Simulation summary

Compound  System  Theory  Remark  Result
amorphous SiO2 with 4.1×10¹⁴ OH/cm²  reaction O-H* + HfCpCl3 → O-Hf(C5H5)Cl2* + HCl (HfCpCl3 = trichloro(cyclopentadienyl)hafnium), 10 Pa gas pressure, 1.45 nm² cell  transition-state theory on r2SCAN+rVV10  this method missed its lab check on sticking probabilities; a lower path may exist; one patch of a glass that a learned potential made; the slab has a lower form  common logarithm of the net per-site reaction rate in s⁻¹ at 150 °C, competition from other reactions ignored 2.9; common logarithm of the net per-site reaction rate in s⁻¹ at 250 °C, competition from other reactions ignored 1.9; common logarithm of the net per-site reaction rate in s⁻¹ at 350 °C, competition from other reactions ignored 1.2; common logarithm of the net per-site reaction rate in s⁻¹ at 450 °C, competition from other reactions ignored 0.7
non-crystalline Si3N4 with 4.3 surface NH2 and 4.3 surface NH per square nanometer  reaction N-H* + MoO2Cl2 → N-MoO2Cl* + HCl at a full inhibitor layer of benzenethiol (bound by PhSH + NH2* → C6H5S* + NH3; 3.4 per nm²), 10 Pa gas pressure, 1.16 nm² cell  transition-state theory on HSE06-D3(BJ)//r2SCAN+rVV10  not checked against measurements; its edge-sharing tetrahedra may be unusually reactive; one patch of a glass that a learned potential made; the slab has a lower form; with estimated vibrations  common logarithm of the net per-site reaction rate in s⁻¹ at 250 °C, competition from other reactions ignored -6.5; common logarithm of the net per-site reaction rate in s⁻¹ at 400 °C, competition from other reactions ignored -5.2; common logarithm of the net per-site reaction rate in s⁻¹ at 550 °C, competition from other reactions ignored -4.3
aminated monoclinic HfO2(001), with 3.8 bridging NH2 and 3.8 bridging OH per nm²  reaction NH2* + BuSH → SBu* + NH3 (BuSH = butanethiol), 1.06 nm² cell, gas at 10 Pa  transition-state theory on rev-vdW-DF2//r2SCAN+rVV10  this method missed its lab check on sticking probabilities; the slab has a lower form  common logarithm of the net per-site reaction rate in s⁻¹ at 150 °C, competition from other reactions ignored 1.4; common logarithm of the net per-site reaction rate in s⁻¹ at 250 °C, competition from other reactions ignored 1.0; common logarithm of the net per-site reaction rate in s⁻¹ at 350 °C, competition from other reactions ignored 0.7; common logarithm of the net per-site reaction rate in s⁻¹ at 450 °C, competition from other reactions ignored 0.5